Simulation summary

Q: What does rMS-RPBEl give for YGa2AlN4 (Pm)?
A: The hole mass (harmonic mean over directions) is 1.680 m_e.

Task: estimate the HISS result for monoclinic InGaSe<sub>2</sub> (P2<sub>1</sub>/m, no. 11).
Answer: hole mass (harmonic mean over directions) 0.639 m_e, shear modulus (Hill average) 7.16 GPa, Young's modulus (Hill average) 18.27 GPa, highest zone-centre vibration of the computed cell 325.1 cm⁻¹, Poisson's ratio (Hill average) 0.275 and longitudinal speed of sound in a polycrystal 2.265 km/s

Q: What does BEEF-vdW give for ordered MoTe0.25S0.25Se1.5 (Cm) (remark: doubtful)?
A: The hole mass (harmonic mean over directions) is 1.259 m_e.

Q: What does MS1 give for rhombohedral B<sub>5</sub>P<sub>3</sub>AsSb (R3m, no. 160)?
A: The hole mass (harmonic mean over directions) is 0.321 m_e.

Task: estimate the r²SCAN+rVV10 result for rhombohedral CaSn<sub>2</sub>N<sub>2</sub> (R-3m, no. 166).
Answer: hole mass (harmonic mean over directions) 0.443 m_e

Q: What does r²SCAN+D3(BJ)-ATM give for monoclinic NaCdClBr<sub>2</sub> (P2<sub>1</sub>/m, no. 11) (remark: doubtful)?
A: The hole mass (harmonic mean over directions) is 1.070 m_e.

Q: What does PBEsol+D3(BJ) give for trigonal InAl<sub>5</sub>P<sub>4</sub>As<sub>2</sub> (P3m1, no. 156)?
A: The hole mass (harmonic mean over directions) is 0.286 m_e.

Q: What does DFT-r2SCAN give for Al2PBi (I-42d)?
A: The hole mass (harmonic mean over directions) is 0.253 m_e.

Q: What does r²SCAN+rVV10 give for Zn2HfO4 (Imma)?
A: The hole mass (harmonic mean over directions) is 1.448 m_e.

Task: estimate the DFT-r2SCAN result for trigonal Sc<sub>2</sub>CF<sub>2</sub> (P-3m1, no. 164) (remark: doubtful).
Answer: hole mass (harmonic mean over directions) 1.091 m_e

Task: estimate the r²SCAN+D3(BJ) result for MgHg2Cl6 (C2/m) (remark: doubtful).
Answer: hole mass (harmonic mean over directions) 2.217 m_e

Q: What does HSE06+D3(BJ) give for monoclinic Al<sub>2</sub>Ga<sub>2</sub>TeSe<sub>2</sub>S (Pm, no. 6)?
A: The hole mass (harmonic mean over directions) is 0.372 m_e, the shear modulus (Hill average) is 20.93 GPa, the Young's modulus (Hill average) is 52.36 GPa, the highest zone-centre vibration of the computed cell is 419.0 cm⁻¹, the energy of mixing from Ga4TeSe2S and Al4TeSe2S in the Pm structure is -24.67 meV/atom and the Poisson's ratio (Hill average) is 0.251.

Task: estimate the DFT-r2SCAN result for LiGaC (F-43m).
Answer: hole mass (harmonic mean over directions) 0.277 m_e

Task: estimate the mTASK result for monoclinic Na<sub>3</sub>InP<sub>2</sub>O<sub>8</sub> (C2/m, no. 12).
Answer: hole mass (harmonic mean over directions) 2.102 m_e

Task: estimate the DFT-r2SCAN result for SrZnC2O6 (R-3).
Answer: hole mass (harmonic mean over directions) 2.710 m_e

Q: What does GLLB-SC give for tetragonal RbLiS (P4/nmm, no. 129)?
A: The hole mass (harmonic mean over directions) is 1.289 m_e.

Task: estimate the optPBE-vdW result for trigonal AlSnTe<sub>3</sub> (P-31m, no. 162).
Answer: hole mass (harmonic mean over directions) 0.550 m_e, shear modulus (Hill average) 7.80 GPa, Young's modulus (Hill average) 20.92 GPa, elastic constant C11 71.30 GPa and elastic constant C12 25.21 GPa

Task: estimate the LMBJ result for NaLi2Nb3O6 (Cm).
Answer: hole mass (harmonic mean over directions) 0.944 m_e

Q: What does DFT-r2SCAN give for rhombohedral Cd<sub>3</sub>Mg<sub>2</sub>SeTe<sub>4</sub> (R3m, no. 160)?
A: The hole mass (harmonic mean over directions) is 0.312 m_e.

Task: estimate the DFT-r2SCAN result for monoclinic Lu<sub>4</sub>Te<sub>5</sub>S (Pm, no. 6).
Answer: hole mass (harmonic mean over directions) 0.304 m_e, highest zone-centre vibration of the computed cell 257.3 cm⁻¹ and energy of mixing from Lu2Te3 and Lu2S3 in the P21/m structure 8.686 meV/atom

Task: estimate the MGGAC result for rhombohedral MgSc<sub>2</sub>ZrO<sub>6</sub> (R3, no. 146) (remark: doubtful).
Answer: hole mass (harmonic mean over directions) 3.001 m_e

Q: What does DFT-PBEsol give for trigonal NaPbTlBr<sub>6</sub> (P312, no. 149)?
A: The hole mass (harmonic mean over directions) is 1.661 m_e, the shear modulus (Hill average) is 4.70 GPa, the Young's modulus (Hill average) is 12.77 GPa, the elastic constant C11 is 24.94 GPa and the elastic constant C12 is 15.74 GPa.

Q: What does DFT-PBEsol give for tetragonal Zn<sub>3</sub>SnS<sub>4</sub> (I-42m, no. 121)?
A: The hole mass (harmonic mean over directions) is 0.764 m_e.

Q: What does DFT-r2SCAN give for monoclinic Sr<sub>2</sub>LuSbO<sub>6</sub> (C2/m, no. 12) (remark: doubtful: two programs disagree under PBEsol)?
A: The hole mass (harmonic mean over directions) is 1.401 m_e.